Relaxed structures from a DFT study of these cases:
- a 2-atom Mg cluster on monolayer h-BN
- a single Mg adatom on monolayer h-BN
- a 3-atom Mg cluster on monolayer h-BN
- a 4-atom Mg cluster on monolayer h-BN
- a 5-atom Mg cluster on monolayer h-BN
- a 6-atom Mg cluster on monolayer h-BN

They can include metastable forms and reference structures, such as a clean host or a free molecule. Learned potentials proposed many of the starting structures, and made any amorphous part.

A slab (B25MgN25), relaxed in r2SCAN+rVV10:
51
Lattice="12.4975 0 0 6.2488 10.8232 0 0 0 18.5" pbc="T T F"
B 0 0 2.011
B 2.499 0 2.009
B 4.999 0 1.996
B 7.499 0 1.99
B 9.998 0 2.002
N 1.25 0.722 2.011
N 3.749 0.722 1.999
N 6.249 0.722 1.979
N 8.748 0.722 1.988
N 11.248 0.721 2.006
B 1.25 2.164 2.01
B 3.749 2.164 1.994
B 6.248 2.164 1.967
B 8.749 2.164 1.976
B 11.248 2.164 2.003
N 2.499 2.886 2.005
N 4.999 2.886 1.975
N 7.499 2.886 1.955
N 9.998 2.886 1.99
N 12.497 2.886 2.01
B 2.499 4.329 2.006
B 4.999 4.33 1.985
B 7.499 4.33 1.972
B 9.998 4.329 1.996
B 12.498 4.329 2.011
N 3.749 5.051 2
N 6.249 5.051 1.981
N 8.748 5.051 1.988
N 11.248 5.051 2.008
N 13.747 5.051 2.013
B 3.749 6.494 2.007
B 6.249 6.494 1.998
B 8.748 6.494 2.001
B 11.248 6.494 2.011
B 13.747 6.494 2.014
N 4.999 7.215 2.006
N 7.498 7.215 2.003
N 9.998 7.215 2.01
N 12.498 7.215 2.014
N 14.997 7.215 2.013
B 4.999 8.659 2.01
B 7.499 8.659 2.01
B 9.998 8.659 2.01
B 12.498 8.659 2.009
B 14.997 8.658 2.01
N 6.249 9.38 2.011
N 8.748 9.38 2.011
N 11.248 9.38 2.007
N 13.747 9.38 2.005
N 16.247 9.38 2.009
Mg 6.835 2.844 5.58

A slab (B25MgN25), relaxed in r2SCAN+rVV10:
51
Lattice="12.4975 0 0 6.2488 10.8232 0 0 0 18.5" pbc="T T F"
B 0 0.001 1.973
B 2.5 0 1.992
B 4.999 0 2.008
B 7.499 0 2.007
B 9.998 0 1.99
N 1.25 0.722 1.989
N 3.749 0.721 2.005
N 6.249 0.721 2.011
N 8.749 0.721 2.003
N 11.248 0.722 1.987
B 1.25 2.165 2.004
B 3.749 2.165 2.011
B 6.249 2.165 2.012
B 8.748 2.165 2.008
B 11.248 2.165 2.002
N 2.499 2.886 2.011
N 4.999 2.886 2.013
N 7.499 2.886 2.012
N 9.998 2.886 2.008
N 12.498 2.886 2.006
B 2.499 4.329 2.012
B 4.999 4.329 2.009
B 7.499 4.329 2.008
B 9.998 4.329 2.01
B 12.498 4.329 2.012
N 3.749 5.051 2.009
N 6.249 5.051 2.003
N 8.748 5.051 2.006
N 11.248 5.051 2.011
N 13.747 5.051 2.013
B 3.749 6.494 1.999
B 6.249 6.494 1.989
B 8.749 6.494 1.997
B 11.248 6.494 2.009
B 13.747 6.494 2.01
N 4.999 7.215 1.983
N 7.499 7.215 1.982
N 9.998 7.215 2.001
N 12.498 7.215 2.01
N 14.997 7.215 2.003
B 4.998 8.658 1.969
B 7.499 8.658 1.97
B 9.998 8.658 1.997
B 12.498 8.659 2.009
B 14.997 8.658 1.998
N 6.249 9.38 1.951
N 8.748 9.38 1.982
N 11.248 9.38 2.006
N 13.747 9.38 2.006
N 16.247 9.38 1.982
Mg 6.014 9.238 5.582

A slab (B25MgN25), relaxed in PBEsol:
51
Lattice="12.5185 0 0 6.2592 10.8413 0 0 0 18.5311" pbc="T T F"
B 0 0 2.011
B 2.503 0 2.01
B 5.007 0 2.001
B 7.511 0 1.996
B 10.015 0 2.004
N 1.252 0.723 2.011
N 3.755 0.722 2.003
N 6.259 0.723 1.987
N 8.763 0.723 1.993
N 11.267 0.723 2.007
B 1.252 2.168 2.011
B 3.755 2.168 1.998
B 6.259 2.168 1.979
B 8.764 2.168 1.984
B 11.267 2.168 2.006
N 2.504 2.891 2.007
N 5.007 2.891 1.984
N 7.511 2.891 1.966
N 10.015 2.891 1.996
N 12.519 2.891 2.011
B 2.504 4.337 2.008
B 5.008 4.337 1.991
B 7.511 4.337 1.982
B 10.015 4.337 2.001
B 12.519 4.337 2.012
N 3.756 5.059 2.003
N 6.259 5.06 1.987
N 8.763 5.059 1.994
N 11.267 5.059 2.01
N 13.771 5.059 2.014
B 3.756 6.505 2.009
B 6.259 6.505 2.001
B 8.763 6.505 2.004
B 11.267 6.505 2.013
B 13.771 6.505 2.014
N 5.007 7.228 2.008
N 7.511 7.228 2.005
N 10.015 7.227 2.012
N 12.519 7.228 2.015
N 15.022 7.228 2.013
B 5.007 8.673 2.011
B 7.511 8.673 2.011
B 10.015 8.673 2.012
B 12.519 8.673 2.011
B 15.022 8.673 2.011
N 6.259 9.396 2.012
N 8.763 9.396 2.012
N 11.267 9.396 2.01
N 13.77 9.396 2.008
N 16.274 9.396 2.01
Mg 6.809 2.86 5.484

A slab (B25MgN25), relaxed in rev-vdW-DF2:
51
Lattice="12.5465 0 0 6.2732 10.8656 0 0 0 18.5725" pbc="T T F"
B 0 0 2.018
B 2.509 0 2.016
B 5.018 0 2.004
B 7.528 0 1.998
B 10.037 0 2.01
N 1.255 0.724 2.018
N 3.764 0.724 2.007
N 6.273 0.724 1.987
N 8.783 0.724 1.996
N 11.292 0.724 2.013
B 1.255 2.173 2.017
B 3.763 2.173 2.002
B 6.273 2.173 1.974
B 8.784 2.173 1.984
B 11.292 2.173 2.011
N 2.509 2.897 2.013
N 5.019 2.897 1.982
N 7.528 2.898 1.962
N 10.037 2.897 1.998
N 12.546 2.897 2.018
B 2.509 4.346 2.014
B 5.018 4.346 1.992
B 7.528 4.347 1.98
B 10.037 4.346 2.003
B 12.546 4.346 2.019
N 3.764 5.071 2.008
N 6.273 5.071 1.988
N 8.783 5.071 1.996
N 11.292 5.071 2.016
N 13.801 5.071 2.021
B 3.764 6.519 2.015
B 6.273 6.52 2.006
B 8.783 6.52 2.009
B 11.292 6.519 2.019
B 13.801 6.519 2.022
N 5.019 7.244 2.014
N 7.528 7.244 2.011
N 10.037 7.244 2.018
N 12.546 7.244 2.022
N 15.056 7.244 2.021
B 5.019 8.693 2.018
B 7.528 8.693 2.017
B 10.037 8.693 2.018
B 12.546 8.693 2.017
B 15.056 8.692 2.018
N 6.273 9.417 2.019
N 8.783 9.417 2.019
N 11.292 9.417 2.015
N 13.801 9.417 2.013
N 16.311 9.417 2.017
Mg 6.862 2.856 5.602

A slab (B25Mg2N25), relaxed in r2SCAN+rVV10:
52
Lattice="12.4975 0 0 6.2488 10.8232 0 0 0 18.5" pbc="T T F"
B 0 0 2.003
B 2.499 0 2.01
B 4.999 0 2.014
B 7.499 0 2.009
B 9.999 0.001 2.004
N 1.249 0.722 2.008
N 3.749 0.721 2.013
N 6.249 0.722 2.014
N 8.749 0.722 2.009
N 11.248 0.722 2.006
B 1.25 2.164 2.007
B 3.75 2.164 2.009
B 6.249 2.165 2.011
B 8.749 2.165 2.01
B 11.248 2.165 2.008
N 2.5 2.886 2.003
N 4.999 2.886 2.006
N 7.499 2.886 2.009
N 9.998 2.887 2.009
N 12.498 2.886 2.004
B 2.499 4.328 1.99
B 4.999 4.329 1.994
B 7.499 4.329 2.002
B 9.998 4.33 2.007
B 12.497 4.329 2
N 3.749 5.051 1.982
N 6.248 5.05 1.991
N 8.748 5.051 2.002
N 11.248 5.051 2.003
N 13.748 5.051 1.987
B 3.749 6.494 1.975
B 6.249 6.493 1.981
B 8.749 6.494 1.999
B 11.247 6.494 2.005
B 13.746 6.494 1.988
N 4.999 7.216 1.971
N 7.498 7.215 1.987
N 9.998 7.216 2.006
N 12.497 7.216 1.999
N 14.996 7.215 1.979
B 4.998 8.659 1.983
B 7.499 8.659 1.995
B 9.998 8.659 2.009
B 12.497 8.659 2.005
B 14.996 8.659 1.991
N 6.249 9.379 1.991
N 8.748 9.38 2.006
N 11.248 9.381 2.012
N 13.747 9.38 2.001
N 16.246 9.38 1.993
Mg 15.265 6.021 5.581
Mg 5.85 7.638 5.586

A slab (B25Mg2N25), relaxed in r2SCAN+rVV10:
52
Lattice="12.4975 0 0 6.2488 10.8232 0 0 0 18.5" pbc="T T F"
B 0 0 2.002
B 2.499 0 2.01
B 4.999 0 2.016
B 7.499 0.001 2.009
B 9.998 0.001 1.999
N 1.25 0.722 2.001
N 3.749 0.722 2.013
N 6.249 0.722 2.018
N 8.748 0.722 2.009
N 11.248 0.722 2.001
B 1.25 2.164 1.991
B 3.75 2.164 2.006
B 6.249 2.164 2.02
B 8.748 2.165 2.016
B 11.247 2.164 2
N 2.5 2.886 1.988
N 4.999 2.886 2.014
N 7.498 2.886 2.022
N 9.998 2.886 2.01
N 12.498 2.886 1.983
B 2.5 4.329 1.974
B 5 4.329 2.005
B 7.499 4.329 2.02
B 9.997 4.329 2.01
B 12.496 4.328 1.978
N 3.749 5.051 1.983
N 6.249 5.051 2.014
N 8.748 5.051 2.019
N 11.248 5.051 1.994
N 13.747 5.051 1.96
B 3.75 6.494 1.974
B 6.249 6.494 2.007
B 8.748 6.494 2.016
B 11.247 6.494 1.999
B 13.747 6.494 1.967
N 4.999 7.215 1.989
N 7.498 7.216 2.014
N 9.998 7.215 2.012
N 12.498 7.215 1.988
N 14.997 7.216 1.959
B 4.999 8.659 1.991
B 7.498 8.659 2.011
B 9.998 8.659 2.014
B 12.497 8.659 1.998
B 14.997 8.66 1.977
N 6.249 9.38 2.001
N 8.748 9.38 2.014
N 11.248 9.38 2.012
N 13.747 9.38 1.992
N 16.247 9.38 1.982
Mg 13.631 4.559 5.596
Mg 15.35 7.606 5.588

A slab (B25Mg2N25), relaxed in PBEsol:
52
Lattice="12.5185 0 0 6.2592 10.8413 0 0 0 18.5311" pbc="T T F"
B 0 0 2.006
B 2.503 0 2.014
B 5.008 0 2.017
B 7.511 0 2.013
B 10.015 0.001 2.007
N 1.251 0.723 2.011
N 3.755 0.723 2.017
N 6.26 0.723 2.017
N 8.763 0.723 2.012
N 11.267 0.723 2.009
B 1.252 2.168 2.01
B 3.756 2.168 2.012
B 6.26 2.168 2.014
B 8.764 2.168 2.014
B 11.267 2.169 2.011
N 2.504 2.89 2.007
N 5.008 2.891 2.01
N 7.512 2.891 2.013
N 10.015 2.892 2.012
N 12.519 2.891 2.008
B 2.503 4.335 1.994
B 5.008 4.336 1.997
B 7.511 4.336 2.006
B 10.015 4.337 2.01
B 12.518 4.336 2.003
N 3.755 5.059 1.985
N 6.259 5.059 1.995
N 8.763 5.059 2.006
N 11.267 5.059 2.007
N 13.771 5.059 1.991
B 3.755 6.505 1.978
B 6.259 6.504 1.984
B 8.764 6.505 2.003
B 11.266 6.505 2.008
B 13.769 6.505 1.991
N 5.007 7.228 1.975
N 7.511 7.227 1.99
N 10.014 7.228 2.009
N 12.518 7.228 2.003
N 15.022 7.228 1.982
B 5.007 8.674 1.986
B 7.512 8.673 1.998
B 10.015 8.673 2.013
B 12.518 8.674 2.009
B 15.022 8.674 1.994
N 6.259 9.395 1.994
N 8.763 9.396 2.009
N 11.266 9.396 2.016
N 13.77 9.396 2.005
N 16.274 9.396 1.996
Mg 15.291 6.031 5.59
Mg 5.859 7.651 5.596

A slab (B25Mg2N25), relaxed in rev-vdW-DF2:
52
Lattice="12.5465 0 0 6.2732 10.8656 0 0 0 18.5725" pbc="T T F"
B 0 0.002 2.01
B 2.51 0 2.018
B 5.018 -0.001 2.023
B 7.527 0 2.019
B 10.036 0 2.012
N 1.255 0.725 2.016
N 3.764 0.725 2.022
N 6.273 0.724 2.023
N 8.782 0.724 2.019
N 11.291 0.724 2.015
B 1.254 2.174 2.015
B 3.763 2.174 2.017
B 6.273 2.173 2.02
B 8.782 2.173 2.021
B 11.292 2.173 2.018
N 2.509 2.899 2.01
N 5.018 2.898 2.014
N 7.527 2.898 2.019
N 10.037 2.896 2.02
N 12.546 2.898 2.014
B 2.508 4.346 1.996
B 5.02 4.346 1.999
B 7.529 4.346 2.011
B 10.037 4.345 2.017
B 12.545 4.346 2.009
N 3.764 5.07 1.986
N 6.274 5.071 1.998
N 8.783 5.071 2.012
N 11.291 5.071 2.013
N 13.8 5.071 1.994
B 3.764 6.519 1.979
B 6.275 6.519 1.987
B 8.783 6.519 2.008
B 11.292 6.519 2.013
B 13.801 6.519 1.994
N 5.019 7.243 1.976
N 7.528 7.244 1.993
N 10.038 7.243 2.014
N 12.547 7.243 2.007
N 15.056 7.244 1.984
B 5.019 8.693 1.988
B 7.528 8.693 2.001
B 10.037 8.692 2.017
B 12.547 8.692 2.014
B 15.056 8.693 1.997
N 6.273 9.418 1.996
N 8.782 9.417 2.013
N 11.292 9.416 2.021
N 13.801 9.417 2.01
N 16.311 9.416 1.999
Mg 15.295 6.02 5.617
Mg 5.913 7.689 5.62

A slab (B25Mg3N25), relaxed in r2SCAN+rVV10:
53
Lattice="12.4975 0 0 6.2488 10.8232 0 0 0 18.5" pbc="T T F"
B 0 0.001 2.002
B 2.5 0 2.019
B 4.999 0 2.018
B 7.498 0.001 1.999
B 9.998 0.002 1.986
N 1.25 0.722 2.015
N 3.749 0.722 2.021
N 6.249 0.722 2.014
N 8.748 0.722 1.999
N 11.248 0.721 2
B 1.249 2.165 2.016
B 3.75 2.165 2.016
B 6.249 2.165 2.016
B 8.748 2.166 2.014
B 11.248 2.165 2.014
N 2.499 2.886 2.009
N 4.999 2.886 2.012
N 7.499 2.886 2.016
N 9.998 2.886 2.018
N 12.497 2.886 2.015
B 2.499 4.328 1.992
B 5 4.329 1.996
B 7.499 4.329 2.012
B 9.998 4.329 2.02
B 12.496 4.329 2.009
N 3.749 5.051 1.975
N 6.249 5.051 1.993
N 8.749 5.051 2.016
N 11.248 5.051 2.015
N 13.747 5.051 1.989
B 3.749 6.492 1.961
B 6.251 6.493 1.981
B 8.749 6.494 2.011
B 11.247 6.494 2.011
B 13.745 6.494 1.979
N 5 7.215 1.96
N 7.498 7.216 1.994
N 9.998 7.215 2.015
N 12.498 7.215 1.993
N 14.997 7.215 1.958
B 5.001 8.66 1.966
B 7.499 8.659 1.999
B 9.998 8.658 2.016
B 12.497 8.659 1.999
B 14.995 8.659 1.964
N 6.249 9.38 1.985
N 8.748 9.38 2.014
N 11.248 9.38 2.014
N 13.747 9.38 1.981
N 16.247 9.38 1.96
Mg 14.851 6.377 5.545
Mg 5.446 7.149 5.541
Mg 15.725 9.443 5.554

A slab (B25Mg3N25), relaxed in r2SCAN+rVV10:
53
Lattice="12.4975 0 0 6.2488 10.8232 0 0 0 18.5" pbc="T T F"
N 8.749 0.722 1.944
B 0 0 2.003
B 2.499 0 2.014
B 4.999 -0.001 1.998
B 7.498 -0.001 1.962
B 9.999 -0.001 1.965
N 1.25 0.722 2.012
N 3.749 0.721 2.01
N 6.249 0.722 1.979
N 11.248 0.722 1.986
B 1.25 2.165 2.013
B 3.749 2.164 2.012
B 6.248 2.165 1.987
B 8.748 2.166 1.964
B 11.248 2.165 1.991
N 2.5 2.886 2.017
N 4.999 2.886 2.005
N 7.498 2.886 1.978
N 9.998 2.885 1.981
N 12.498 2.886 2.008
B 2.499 4.329 2.018
B 4.999 4.329 2.012
B 7.499 4.33 1.999
B 9.998 4.329 2
B 12.497 4.329 2.013
N 3.749 5.051 2.017
N 6.249 5.051 2.011
N 8.749 5.051 2.004
N 11.247 5.051 2.01
N 13.747 5.051 2.017
B 3.749 6.494 2.01
B 6.249 6.494 2.014
B 8.748 6.494 2.013
B 11.248 6.494 2.013
B 13.747 6.494 2.009
N 4.999 7.215 2.01
N 7.499 7.216 2.016
N 9.998 7.215 2.014
N 12.497 7.216 2.008
N 14.997 7.215 1.999
B 4.999 8.658 1.997
B 7.498 8.659 2.014
B 9.998 8.659 2.012
B 12.498 8.659 1.994
B 14.997 8.658 1.98
N 6.248 9.38 2.006
N 8.748 9.38 2.015
N 11.248 9.38 2.002
N 13.748 9.38 1.968
N 16.247 9.38 1.971
Mg 8.558 1.062 5.52
Mg 15.358 8.682 5.67
Mg 15.877 10.554 8.29

A slab (B25Mg3N25), relaxed in r2SCAN+rVV10:
53
Lattice="12.4975 0 0 6.2488 10.8232 0 0 0 18.5" pbc="T T F"
N 3.749 5.05 1.95
B 0 0 2.013
B 2.499 0 2.014
B 4.999 0 2.014
B 7.498 0 2.013
B 9.998 0 2.012
N 1.25 0.722 2.011
N 3.75 0.721 2.011
N 6.249 0.722 2.014
N 8.748 0.721 2.016
N 11.248 0.721 2.014
B 1.249 2.165 1.999
B 3.75 2.164 1.997
B 6.25 2.165 2.009
B 8.749 2.164 2.016
B 11.248 2.164 2.011
N 2.5 2.886 1.984
N 4.999 2.886 1.996
N 7.499 2.887 2.013
N 9.998 2.886 2.014
N 12.497 2.886 1.999
B 2.5 4.328 1.962
B 4.999 4.329 1.977
B 7.498 4.33 2.006
B 9.998 4.329 2.012
B 12.497 4.329 1.988
N 6.248 5.051 1.986
N 8.748 5.051 2.014
N 11.248 5.051 2.002
N 13.748 5.051 1.963
B 3.75 6.493 1.965
B 6.249 6.494 1.992
B 8.748 6.494 2.014
B 11.248 6.494 2.002
B 13.746 6.495 1.971
N 4.999 7.215 1.979
N 7.498 7.216 2.009
N 9.998 7.215 2.014
N 12.497 7.215 1.99
N 14.997 7.215 1.968
B 4.999 8.658 1.998
B 7.498 8.659 2.014
B 9.998 8.658 2.015
B 12.497 8.659 2.003
B 14.997 8.659 1.991
N 6.248 9.38 2.011
N 8.749 9.38 2.017
N 11.248 9.38 2.013
N 13.747 9.38 2.003
N 16.247 9.379 2.002
Mg 14.849 5.747 5.516
Mg 5.596 5.608 5.694
Mg 3.802 5.568 8.425

A slab (B25Mg3N25), relaxed in r2SCAN+rVV10:
53
Lattice="12.4975 0 0 6.2488 10.8232 0 0 0 18.5" pbc="T T F"
N 8.748 0.722 1.949
B 0.001 0 1.995
B 2.5 0 2.012
B 4.999 0 2.002
B 9.999 -0.001 1.957
N 1.25 0.721 2.008
N 3.75 0.721 2.011
N 6.25 0.721 1.986
N 11.248 0.721 1.976
B 1.25 2.165 2.011
B 3.749 2.164 2.014
B 6.249 2.164 1.996
B 8.748 2.166 1.974
B 11.248 2.165 1.99
N 2.5 2.886 2.017
N 4.999 2.886 2.011
N 7.499 2.886 1.991
N 9.998 2.887 1.988
N 12.497 2.886 2.007
B 2.499 4.329 2.017
B 4.999 4.329 2.015
B 7.498 4.329 2.007
B 9.998 4.33 2.005
B 12.497 4.329 2.013
N 3.749 5.051 2.015
N 6.249 5.051 2.014
N 8.748 5.051 2.01
N 11.248 5.051 2.013
N 13.747 5.051 2.015
B 3.749 6.494 2.003
B 6.249 6.494 2.013
B 8.748 6.494 2.015
B 11.248 6.494 2.014
B 13.747 6.494 2.005
N 4.999 7.216 2.004
N 7.498 7.216 2.015
N 9.998 7.216 2.016
N 12.498 7.215 2.007
N 14.997 7.216 1.989
B 5 8.659 1.988
B 7.499 8.659 2.011
B 9.998 8.659 2.013
B 12.497 8.658 1.996
B 14.997 8.659 1.974
N 6.249 9.38 1.999
N 8.748 9.38 2.014
N 11.248 9.38 2.005
N 13.747 9.379 1.97
N 16.247 9.38 1.96
B 13.747 10.822 1.966
Mg 9.14 0.3 5.504
Mg 15.259 7.881 5.702
Mg 16.12 9.646 8.306

A slab (B25Mg3N25), relaxed in r2SCAN+rVV10:
53
Lattice="12.4975 0 0 6.2488 10.8232 0 0 0 18.5" pbc="T T F"
B -0.001 0 2.011
B 2.499 0 2.011
B 5 0 2.015
B 7.498 0 2.017
B 9.998 0 2.015
N 1.25 0.721 2.002
N 3.75 0.721 2.009
N 6.249 0.722 2.018
N 8.748 0.722 2.018
N 11.248 0.722 2.009
B 1.249 2.163 1.983
B 3.751 2.163 1.996
B 6.249 2.165 2.017
B 8.748 2.165 2.016
B 11.247 2.164 1.998
N 2.5 2.886 1.974
N 4.999 2.886 2.005
N 7.499 2.886 2.018
N 9.998 2.886 2.004
N 12.498 2.886 1.974
B 2.501 4.329 1.97
B 5 4.329 1.998
B 7.498 4.329 2.014
B 9.996 4.329 1.995
B 12.497 4.328 1.97
N 3.749 5.051 1.974
N 6.249 5.051 2.01
N 8.748 5.051 2.007
N 11.248 5.051 1.974
N 13.747 5.051 1.967
B 3.751 6.494 1.983
B 6.249 6.494 2.011
B 8.748 6.494 2.01
B 11.247 6.495 1.982
B 13.746 6.495 1.97
N 4.999 7.216 2.002
N 7.498 7.215 2.016
N 9.998 7.215 2.001
N 12.497 7.216 1.974
N 14.997 7.216 1.974
B 4.999 8.659 2.011
B 7.499 8.658 2.018
B 9.998 8.659 2.011
B 12.497 8.66 1.998
B 14.997 8.66 1.996
N 6.249 9.38 2.017
N 8.748 9.38 2.017
N 11.248 9.38 2.01
N 13.747 9.38 2.005
N 16.247 9.38 2.008
Mg 2.163 3.446 5.556
Mg 11.898 5.067 5.554
Mg 14.683 6.649 5.556

A slab (B25Mg3N25), relaxed in r2SCAN+rVV10:
53
Lattice="12.4975 0 0 6.2488 10.8232 0 0 0 18.5" pbc="T T F"
B 5 -0.001 1.994
B 9.997 0 2.021
B 12.495 0 1.997
N 1.25 0.721 1.973
N 3.749 0.721 1.965
N 6.249 0.72 2.007
N 8.748 0.722 2.024
N 11.247 0.722 2.009
B 3.75 2.163 1.966
B 6.251 2.163 1.994
B 8.749 2.165 2.018
B 11.248 2.165 2.006
B 13.745 2.164 1.974
N 2.5 2.885 1.966
N 5 2.886 1.971
N 7.498 2.886 2.006
N 9.998 2.886 2.015
N 12.498 2.887 1.984
B 2.501 4.33 1.97
B 5.001 4.331 1.977
B 7.499 4.329 2.006
B 9.998 4.329 2.014
B 12.496 4.33 1.992
N 3.75 5.05 1.97
N 6.249 5.052 1.995
N 8.748 5.051 2.014
N 11.247 5.051 2.007
N 13.748 5.05 1.981
B 3.749 6.494 1.997
B 6.249 6.496 2.005
B 8.748 6.494 2.013
B 11.247 6.494 2.013
B 13.747 6.495 2.001
N 4.998 7.215 2.006
N 7.499 7.216 2.01
N 9.998 7.216 2.013
N 12.498 7.215 2.013
N 14.997 7.215 2.008
B 4.998 8.659 2.014
B 7.497 8.659 2.004
B 9.998 8.659 2.005
B 12.498 8.659 2.018
B 14.997 8.658 2.021
N 6.248 9.381 2.006
N 8.748 9.38 1.991
N 11.248 9.38 2.007
N 13.747 9.379 2.023
N 16.247 9.38 2.021
B 8.749 10.821 1.975
B 13.748 10.822 2.021
Mg 4.683 2.949 5.512
Mg 1.978 1.194 5.558
Mg 14.307 4.399 5.572

A slab (B25Mg3N25), relaxed in r2SCAN+rVV10:
53
Lattice="12.4975 0 0 6.2488 10.8232 0 0 0 18.5" pbc="T T F"
N 3.749 5.051 1.948
B 0 0 2.014
B 2.5 0 2.015
B 4.999 0 2.015
B 7.499 0 2.014
B 9.998 0 2.013
N 1.25 0.722 2.013
N 3.749 0.722 2.012
N 6.249 0.722 2.015
N 8.748 0.722 2.016
N 11.248 0.721 2.015
B 1.25 2.165 2.002
B 3.749 2.164 1.998
B 6.249 2.165 2.007
B 8.749 2.165 2.016
B 11.248 2.164 2.013
N 2.499 2.886 1.987
N 4.999 2.886 1.992
N 7.499 2.886 2.009
N 9.998 2.886 2.015
N 12.497 2.886 2.003
B 2.5 4.329 1.967
B 4.999 4.329 1.971
B 7.499 4.329 1.999
B 9.998 4.329 2.012
B 12.497 4.329 1.993
N 6.249 5.051 1.977
N 8.748 5.051 2.01
N 11.248 5.051 2.005
N 13.747 5.051 1.969
B 3.75 6.494 1.964
B 6.249 6.494 1.984
B 8.748 6.494 2.01
B 11.248 6.494 2.006
B 13.747 6.494 1.977
N 4.999 7.215 1.974
N 7.498 7.216 2.003
N 9.998 7.215 2.014
N 12.498 7.215 1.995
N 14.997 7.216 1.969
B 4.999 8.659 1.996
B 7.499 8.659 2.011
B 9.998 8.658 2.016
B 12.497 8.659 2.006
B 14.997 8.659 1.993
N 6.249 9.38 2.01
N 8.749 9.38 2.017
N 11.248 9.38 2.015
N 13.747 9.38 2.006
N 16.247 9.38 2.002
Mg 14.818 5.8 5.648
Mg 5.558 5.664 5.739
Mg 3.85 5.581 8.503

A slab (B25Mg3N25), relaxed in r2SCAN+rVV10:
53
Lattice="12.4975 0 0 6.2488 10.8232 0 0 0 18.5" pbc="T T F"
B 0.001 0 1.994
B 2.5 0 2.014
B 4.999 0 2.003
B 7.498 0 1.969
B 9.998 0 1.965
N 1.25 0.721 2.008
N 3.75 0.722 2.014
N 6.249 0.722 1.991
N 8.748 0.722 1.955
N 11.248 0.721 1.974
B 1.25 2.165 2.011
B 3.749 2.165 2.016
B 6.249 2.165 2.001
B 8.749 2.164 1.978
B 11.248 2.165 1.987
N 2.5 2.886 2.018
N 4.999 2.886 2.014
N 7.499 2.886 1.996
N 9.998 2.887 1.986
N 12.497 2.886 2.003
B 2.499 4.329 2.016
B 4.999 4.329 2.016
B 7.499 4.329 2.008
B 9.998 4.33 2.003
B 12.497 4.329 2.01
N 3.749 5.051 2.015
N 6.249 5.05 2.014
N 8.748 5.051 2.009
N 11.248 5.051 2.01
N 13.747 5.051 2.013
B 3.75 6.494 2.005
B 6.248 6.493 2.013
B 8.748 6.494 2.014
B 11.248 6.494 2.01
B 13.748 6.494 2.003
N 4.999 7.216 2.005
N 7.498 7.215 2.014
N 9.998 7.215 2.013
N 12.498 7.215 2.002
N 14.998 7.216 1.992
B 4.999 8.659 1.991
B 7.499 8.659 2.011
B 9.998 8.658 2.012
B 12.497 8.658 1.989
B 14.998 8.659 1.973
N 6.249 9.38 2
N 8.749 9.38 2.015
N 11.248 9.38 2.002
N 13.747 9.38 1.964
N 16.247 9.38 1.966
Mg 10.179 1.206 5.694
Mg 14.529 9.385 5.694
Mg 15.431 10.74 8.518

A slab (B25Mg3N25), relaxed in PBEsol:
53
Lattice="12.5185 0 0 6.2592 10.8413 0 0 0 18.5311" pbc="T T F"
B -0.001 0 2.014
B 2.504 0 2.014
B 5.008 0 2.018
B 7.511 0 2.02
B 10.014 0 2.018
N 1.252 0.723 2.005
N 3.756 0.723 2.012
N 6.259 0.723 2.022
N 8.763 0.723 2.022
N 11.267 0.723 2.013
B 1.251 2.167 1.986
B 3.757 2.167 2
B 6.26 2.168 2.02
B 8.763 2.168 2.02
B 11.266 2.168 2.001
N 2.504 2.891 1.977
N 5.007 2.891 2.008
N 7.511 2.891 2.021
N 10.015 2.891 2.007
N 12.519 2.89 1.977
B 2.505 4.337 1.973
B 5.008 4.336 2.001
B 7.511 4.336 2.018
B 10.013 4.336 1.999
B 12.518 4.335 1.973
N 3.756 5.059 1.977
N 6.259 5.059 2.013
N 8.763 5.059 2.011
N 11.267 5.059 1.977
N 13.77 5.059 1.971
B 3.757 6.505 1.986
B 6.26 6.505 2.014
B 8.763 6.505 2.013
B 11.266 6.506 1.985
B 13.769 6.506 1.973
N 5.007 7.228 2.005
N 7.511 7.227 2.02
N 10.015 7.228 2.004
N 12.518 7.228 1.977
N 15.022 7.228 1.978
B 5.007 8.673 2.014
B 7.511 8.673 2.021
B 10.015 8.674 2.014
B 12.518 8.674 2.002
B 15.022 8.675 2
N 6.259 9.396 2.02
N 8.763 9.396 2.02
N 11.267 9.396 2.013
N 13.771 9.396 2.008
N 16.274 9.396 2.012
Mg 2.166 3.451 5.566
Mg 11.918 5.076 5.564
Mg 14.708 6.66 5.565

A slab (B25Mg3N25), relaxed in rev-vdW-DF2:
53
Lattice="12.5465 0 0 6.2732 10.8656 0 0 0 18.5725" pbc="T T F"
B 0 0 2.019
B 2.51 0 2.018
B 5.019 0 2.023
B 7.528 0 2.026
B 10.037 0 2.023
N 1.255 0.724 2.009
N 3.764 0.725 2.015
N 6.273 0.724 2.028
N 8.783 0.724 2.028
N 11.292 0.724 2.018
B 1.254 2.172 1.989
B 3.765 2.172 2.002
B 6.273 2.173 2.026
B 8.782 2.173 2.026
B 11.291 2.173 2.006
N 2.509 2.897 1.981
N 5.018 2.897 2.012
N 7.528 2.897 2.028
N 10.037 2.898 2.012
N 12.546 2.897 1.983
B 2.511 4.347 1.976
B 5.019 4.346 2.006
B 7.528 4.346 2.023
B 10.036 4.346 2.002
B 12.546 4.345 1.976
N 3.764 5.071 1.983
N 6.273 5.071 2.018
N 8.783 5.071 2.016
N 11.292 5.071 1.981
N 13.801 5.071 1.974
B 3.765 6.519 1.989
B 6.273 6.519 2.019
B 8.782 6.519 2.018
B 11.291 6.521 1.989
B 13.8 6.52 1.976
N 5.018 7.244 2.009
N 7.528 7.244 2.025
N 10.037 7.244 2.009
N 12.546 7.244 1.983
N 15.056 7.244 1.981
B 5.019 8.693 2.018
B 7.528 8.693 2.027
B 10.037 8.693 2.019
B 12.546 8.693 2.006
B 15.056 8.694 2.002
N 6.273 9.417 2.025
N 8.783 9.417 2.025
N 11.292 9.417 2.018
N 13.801 9.417 2.012
N 16.31 9.417 2.015
Mg 2.182 3.386 5.593
Mg 11.876 5.114 5.594
Mg 14.799 6.72 5.593
